Computed values

Fe₂V in I4/mmm; RPA@PBEsol (remark: doubtful: it includes the strain energy of another functional's geometry); formation energy -0.15 eV per atom